First-principles data

Ni2Si (dinickel silicide) [Pnma], random substitution of nickel by silicon, c = 6.2/100 per lattice site, or 9% relative to Ni sites only by LDA on PBEsol geometries -> density of states at the Fermi level 0.40 states/(eV atom)
Mo2N (dimolybdenum nitride) [I41/amd], randomly distributed N vacancies, c = 3.1/100 per lattice site, or 9% relative to N sites only by LDA on PBEsol geometries (remark: the perfect host distorts too; even the perfect host changes shape in PBEsol, so it may not keep this structure) -> density of states at the Fermi level 0.57 states/(eV atom)